First-principles data

polar orthorhombic (Pca21) Hf0.5Zr0.5O2 with V on 6.25% of the cation sites and N on 3.12% of the anion sites, stress-free, one quasi-random Hf15Zr15V2O62N2 cell, single domain, axis 1 the long one and 3 along the polarization as counted from fluorite by DFT-PBEsol (remark: not checked against measurements; functionals disagree widely) → piezoelectric strain constant d33 -2.1 pm/V, d33,f of a substrate-clamped film along the c axis -4.64 pm/V
wurtzite GaN with Mg on 4.17% of the cation sites and Ge on 4.17% of the cation sites, stress-free, one quasi-random Ga44Mg2Ge2N48 cell, single domain by DFT-PBEsol (remark: the same calculation in r2SCAN+rVV10 missed its lab check) → piezoelectric strain constant d33 2.8 pm/V, piezoelectric strain constant d31 -1.5 pm/V, piezoelectric strain constant d15 -3.3 pm/V, d33,f of a substrate-clamped film along the c axis 2.09 pm/V
polar orthorhombic (Pca21) HfO2 with In on 6.25% of the cation sites and Ta on 6.25% of the cation sites, stress-free, one quasi-random Hf28In2Ta2O64 cell, single domain, axis 1 the long one and 3 along the polarization as counted from fluorite by DFT (LDA) (remark: not checked against measurements) → piezoelectric strain constant d33 -2.5 pm/V, piezoelectric strain constant d31 -2.2 pm/V, piezoelectric strain constant d32 -1.5 pm/V, piezoelectric strain constant d15 -1.8 pm/V, piezoelectric strain constant d24 7.5 pm/V, d33,f of a substrate-clamped film along the c axis -3.76 pm/V
Sc-doped wurtzite GaN (41.7% of cations replaced), dopants in full columns along [0001], fully relaxed Ga28Sc20N48 supercell, single-domain by r2SCAN+rVV10 (remark: this method missed its lab check) → piezoelectric strain constant d33 16.6 pm/V, piezoelectric strain constant d31 -6.3 pm/V, piezoelectric strain constant d15 -3.1 pm/V, d33,f of a substrate-clamped film along the c axis 9.17 pm/V